Computed values

Formula, Space group, System, Functional, Remark, Result
alpha-alumina, #167, "defect pair of Ge at the Al position and an Al vacancy, charge -1, spin 1/2, about C1 symmetry, nucleus: O with 3 Al at 1.77 to 1.84 Å, 2.7 Å from the atom with the most spin", PBEsol on HSE06 geometries, -, ¹⁷O A_iso -3.53 MHz; A_dip(¹⁷O) (A∥ = A_iso + 2A_dip) -7.66 MHz; ¹⁷O C_Q 3.36 MHz; net spin within the atom's Voronoi cell 0.057 electrons
bixbyite In2O3, Ia-3, "Li on In's site, charge -1, spin 1/2, on the In site with 6 O at a mean 2.19 Å, about C1 symmetry, nucleus: O with 3 In at 2.17 to 2.28 Å, with the most spin", hybrid DFT (HSE06), this charge is never the stable one, ¹⁷O A_iso -49.1 MHz; A_dip(¹⁷O) (A∥ = A_iso + 2A_dip) -127 MHz; ¹⁷O C_Q -13.3 MHz; asymmetry parameter η 0.07; net spin within the atom's Voronoi cell 0.861 electrons; s-orbital spin population in the atom's PAW sphere 0.012 electrons
sinoite (disilicon dinitride oxide), -, "defect pair of a H interstitial and a H interstitial, charge +1, spin 1/2, about C1 symmetry, nucleus: O with 2 Si at 1.62 to 1.63 Å, 2.42 Å from the atom with the most spin", PBEsol on HSE06 geometries, this charge is never the stable one, ¹⁷O A_iso -15.6 MHz; A_dip(¹⁷O) (A∥ = A_iso + 2A_dip) -4.43 MHz; ¹⁷O C_Q -4.96 MHz; net spin within the atom's Voronoi cell 0.026 electrons
alpha-quartz silica, #154, "defect pair of As at the Si position and C at the O position, charge 0, spin 1/2, about C1 symmetry, nucleus: O with 1 Si at 1.61 Å and 1 As at 1.79 Å, 2.67 Å from the atom with the most spin", hybrid DFT (HSE06), -, ¹⁷O A_iso -13.0 MHz; A_dip(¹⁷O) (A∥ = A_iso + 2A_dip) -3.16 MHz; ¹⁷O C_Q -6.19 MHz; asymmetry parameter η 0.50; net spin within the atom's Voronoi cell 0.018 electrons; s-orbital spin population in the atom's PAW sphere 0.002 electrons
IGZO, #10, "N interstitial, Ga and Zn ordered in rows, charge +2, spin 1/2, about Cs symmetry, nucleus: O with 1 N at 1.33 Å, 1 Ga at 2.09 Å and 2 In at 2.37 to 2.39 Å, 1.33 Å from the atom with the most spin", r2SCAN on HSE06 geometries, in a test radical the isotropic part was over 25% off the all-electron value, ¹⁷O A_iso -28.9 MHz; A_dip(¹⁷O) (A∥ = A_iso + 2A_dip) -30.8 MHz
baddeleyite-type hafnium oxide, -, "Cr at the Hf position, charge -1, spin 3/2, about C1 symmetry, nucleus: O with 3 Hf at 2.07 to 2.12 Å, 2.75 Å from the atom with the most spin", PBEsol on HSE06 geometries, -, ¹⁷O A_iso -3.71 MHz; A_dip(¹⁷O) (A∥ = A_iso + 2A_dip) -1.15 MHz; ¹⁷O C_Q 1.83 MHz; net spin within the atom's Voronoi cell 0.020 electrons
HfZrO4, Pc, "C on O's site next to a vacancy of O, polar orthorhombic phase, Hf and Zr in alternate (001) planes, charge +1, spin 1/2, on the O site with 2 Hf and 2 Zr at a mean 2.19 Å and the O site with 2 Hf and 2 Zr at a mean 2.19 Å, about C1 symmetry, nucleus: O with 2 Hf at 2.03 to 2.21 Å and 1 Zr at 2.11 Å, 2.53 Å from the atom with the most spin", PBEsol on HSE06 geometries, this charge is never the stable one, ¹⁷O A_iso -33.0 MHz; A_dip(¹⁷O) (A∥ = A_iso + 2A_dip) -13.2 MHz; ¹⁷O C_Q 1.69 MHz; net spin within the atom's Voronoi cell 0.088 electrons
monoclinic zirconia, -, "Si at the Zr position, charge -1, spin 1/2, about C1 symmetry, nucleus: O with 1 Si at 1.67 Å and 2 Zr at 2.12 to 2.20 Å, 1.67 Å from the atom with the most spin", DD-PBE0 on HSE06 geometries, -, ¹⁷O A_iso -50.3 MHz; A_dip(¹⁷O) (A∥ = A_iso + 2A_dip) -9.41 MHz; ¹⁷O C_Q -2.84 MHz; net spin within the atom's Voronoi cell 0.057 electrons